Computed values

[ωB97M-V/SMD//B3LYP-D4] the first transition state in the aqueous cleavage of the Si-N bond of SiF3-NHSiF3 (a cluster model of silicon nitride) by water, 3 further explicit waters, in pure water, associative path; at this point: Si-O forms: Wiberg bond index of the Si–N bond to the leaving group = 0.78, central Si atomic charge (IAO) = 2.07 e, IAO-derived partial atomic charge on the N being displaced = -1.23 e, Wiberg bond index of the forming Si–O bond = 0.11